Formula & Symmetry & Method & Remark & Result \\
\hline
Ta$_{3}$S & Pm-3n & DFT (r2SCAN) & - & volume 16.4 Å³/atom \\
K2Na2SeTe & P4mm & DFT-LDA & - & calculated smallest direct gap 1.682 eV \\
Ag$_{3}$Bi & Pmmn & DFT (r2SCAN) & without LO-TO splitting & top optical phonon 138 cm-1 \\
HfCl$_{2}$I$_{2}$ & P2/c & rVV10 & - & highest zone-centre vibration of the computed cell 288.5 cm⁻¹ \\